| formula | symmetry | system | theory | superconducting transition temperature from anisotropic Eliashberg theory in r2SCAN, including any correction for spin-orbit coupling [K] |
|---|---|---|---|---|
| hexagonal Ba1 Mg1 Zn4 | P6/mmm | spin-orbit: if heavy | anisotropic Eliashberg theory in r2SCAN | 0.5 |
| orthorhombic B1 Rh2 | Pbcn | spin-orbit: if heavy | anisotropic Eliashberg theory in r2SCAN | 0.5 |